[r2SCAN] B2 Ca1 Ir3 (P6/mmm): enthalpy of formation = -0.7 eV atom⁻¹